{"compound": "ScSe", "space_group": "#194", "system": "(112̄0) face, 3.7 Å film", "method": "DFT-PBEsol", "mean density of states in a window of roughly ±0.4 eV centred on E_F [states/eV per atom]": 0.735}
{"compound": "Na₂Li₂SrP₂", "space_group": "#166", "system": "(112̄0) face, 6.6 Å film", "method": "hybrid DFT (HSE06)", "surface energy γ [J/m²]": 0.8}
{"compound": "Zr₂TiS₄Se₂", "space_group": "#8", "system": "two-dimensional (2D) nanosheet, 1 layer", "method": "optB88-vdW", "remark": "doubtful: it includes the strain energy of another functional's geometry", "formation energy per atom [eV per atom]": -1.5}
{"compound": "TaTiRu₆", "space_group": "#25", "method": "SevenNet-0 (machine-learned potential)", "G_Hill [GPa]": 30.41, "modulus of elasticity (Hill average) [GPa]": 87.67, "highest zone-center phonon frequency of the computed cell [cm⁻¹]": 199.7, "Voigt-Reuss-Hill Poisson ratio ν_VRH": 0.442, "speed of sound (longitudinal, polycrystalline) [km s⁻¹]": 4.954, "polycrystalline shear wave velocity [km s⁻¹]": 1.602}
{"compound": "β1-Cu₃Al", "space_group": "#225", "system": "Ga_{Al}, 1 in 8", "method": "DFT-PBEsol", "ΔE_sub [eV]": 0.3}
{"compound": "Sr₂AuSb", "space_group": "#123", "system": "Va_{Sr}⁰, 32-atom cell", "method": "DFT-PBEsol", "mean density of states in a window of roughly ±0.4 eV centred on E_F [states/eV per atom]": 0.355}
{"compound": "Hf₃Zr₂S₆Te₄", "space_group": "#1", "method": "r2SCAN+D3(BJ)", "mean density of states in a window of roughly ±0.4 eV centred on E_F [states/eV per atom]": 0.197}
{"compound": "CuGa₂PSeS", "space_group": "#20", "method": "PET-OMAD-S (machine-learned potential)", "B_0 [GPa]": 77}